Calculated properties

At the PBEsol level, tetragonal Cs2SnI3Br in I4mm, #107 shows an E_f of -1.3 eV per atom.
According to PET-MAD-S 1.6 (machine-learned potential), tetragonal Sc2CuIn in P4/mmm, #123 has a G_VRH of 39.61 GPa, an aggregate Young's modulus Y (VRH) of 101.2 GPa, an elastic tensor component C11 of 121.0 GPa, an elastic tensor component C12 of 44.64 GPa, an elastic tensor component C13 of 63.19 GPa and an elastic tensor component C33 of 100.4 GPa.
At the N12 level, monoclinic BiPSe2I2 in Pm, #6 shows a calculated band gap E_g of 0.7 eV.
According to MACE-MPA-0 (machine-learned potential), hexagonal ZrNi6Si4 in P-6m2, #187 has an E_f of -0.7 eV per atom.
According to MACE-MPA-0 (machine-learned potential), rhombohedral dimolybdenum nitride (Mo2N) in R-3m, #166 has a min. optical phonon freq. at Γ (imag. as negative) of 124.9 cm⁻¹.
According to LDA, tetragonal Mg2Pt4Ag2B in I4/mmm, #139 (remark: doubtful: it includes the strain energy of another functional's geometry) has an E_f of -0.5 eV per atom.
At the HSE12 level, triclinic ZnTlAlSeTe3 in P1, #1 shows an atomic volume of 31 Å³ per atom.
According to r2SCAN, Rb2Au2HfS4 in C222 (on the lattice of Rb2Ag2HfS4) has a calculated band gap E_g of 1.3 eV.